Calculated properties

Formula	Case	Method	Remark	Result
otherwise H-passivated 4H-SiC(0001̄) surface with bilayer-high steps	reaction PH3(g) → PH2* + H* (dissociative adsorption) at two neighbouring atoms of a step's edge (bare Si and bare Si), in-plane supercell area 2.62 nm²	r2SCAN+rVV10	-	net charge of the reacting P atom from Bader analysis of the transition state 1.31 e; net charge of the reacting H atom from Bader analysis of the transition state -0.43 e
otherwise uncovered (110) surface of In₀.₅Ga₀.₅P	reaction CH3* + H* → CH4(g) (recombinative desorption) at two bonded surface atoms (Ga-CH3 and P-H), in-plane supercell area 1.36 nm²	r2SCAN+rVV10	one random arrangement of the alloy	net charge of the reacting P atom from Bader analysis of the transition state -0.74 e; net charge of the reacting Ga atom from Bader analysis of the transition state 0.98 e; net charge of the reacting H atom from Bader analysis of the transition state 0.05 e; net charge of the reacting C atom from Bader analysis of the transition state -0.41 e
clean GaP(110)	reaction Mg(C5H5)2(g) → MgC5H5* + C5H5* (dissociative adsorption; MgC5H5 goes to the P atom and C5H5 to the Ga atom) at two bonded surface atoms (bare Ga and bare P), 1.25 nm² cell	r2SCAN+rVV10	the saddle covers only part of the step	net charge of the reacting P atom from Bader analysis of the transition state -1.01 e; net charge of the reacting Ga atom from Bader analysis of the transition state 0.89 e; net charge of the reacting Mg atom from Bader analysis of the transition state 1.69 e